Simulation summary

crystal & symmetry & system & theory & calculated band gap [eV] & lab value \\
\hline
BiCuO₂ & Immm & biaxially strained by -2.25% in the (010) plane, cell otherwise fixed & LAK & 0.96 & - \\
monoclinic zirconium(IV) oxide & - & biaxially strained by +1.6% in the (010) plane & rev-vdW-DF2 & 3.74 & unstrained ZrO2 (monoclinic, P21/c): band gap = 5.83 eV (direct) \\
rhombohedral barium metatitanate & - & - & HSE03 & 3.47 & BaTiO3 (tetragonal, P4mm): band gap = 3.3 eV \\
TaGaCa₂O₆ & I4/m & in the Sr₂GaTaO₆ lattice & HSE06@PBE & 5.79 & - \\